* CaZnAl (P4/nmm): r2SCAN (remark: doubtful) Drude plasma energy (mean over directions) 4.787 eV, Drude plasma energy (in the basal plane) 5.579 eV, Drude plasma energy (along c) 2.547 eV, resistivity times mean free path, ρλ (along c) 46.35 10⁻¹⁶ Ω m²